Computed values

We ran r2SCAN on InPb2TlSe4 (Cmmm, orthorhombic) (remark: without LO-TO splitting) and found that its highest phonon wavenumber at q = 0 (without LO–TO splitting) is 157 1/cm.